1. amorphous In-Ga-Zn oxide (In:Ga:Zn = 1:4:1), O atom (bonded to 3 Ga at 1.82 to 1.97 Å), defect-free, quenched sample 8: r²SCAN (remark: such values missed their lab check; a learned potential made the glass) oxygen-17 quadrupolar coupling C_Q 4.04 MHz, electric-field-gradient (EFG) asymmetry η 0.22